DFT results

Ir2Zr2La (space group I4/mmm, no. 139); DFT-PBEsol; density of electronic states g(E) within roughly 0.2 eV on either side of the Fermi level: 0.726 states/eV per atom; VRH shear modulus G: 32.97 GPa; modulus of elasticity (Hill average): 91.52 GPa; C11: 190.3 GPa; C12: 108.3 GPa; C13: 112.0 GPa
NiTiSi4 (space group R-3m, no. 166); DFT-HSE06; density of electronic states g(E) within roughly 0.2 eV on either side of the Fermi level: 0.261 states/eV per atom